Calculations on CsRb3TeSSe4 (Cm, #8) with HSE06 yield an average distance from Rb to its 7 nearest neighbors of 3.625 Å and an average distance from Cs to its 7 nearest neighbors of 3.663 Å.